Simulation summary

| Compound | Space group | System | Functional | Remark | Result |
|---|---|---|---|---|---|
| Zr4TeSe3 | Pmm2 | - | PBEsol | doubtful: the cell and its end members may not have kept one structure | ΔH_mix relative to ZrTe (Pnma) and ZrSe (Pnma) 30.54 meV per atom |
| Sc₂IrAl | Fm3̄m | Y dopant on a Sc site (Y_{Sc}), 1 in 16 | PBEsol | - | DOS near EF (about ±0.4 eV) 0.439 states/eV per atom |
| CaZn | Pm-3m | (110) surface, 10.2 Å film | HSE06 | doubtful: it includes the strain energy of another functional's geometry | surface energy per unit area 0.68 J m⁻² |
| BiGaSe₃ (0 1 0) surface | P2₁/m | 15.6 Å film | PBEsol | doubtful: the cells may differ in a second way, such as a distortion that only some of them made, so their differences needn't come from the stated change | electron affinity χ 4.30 eV |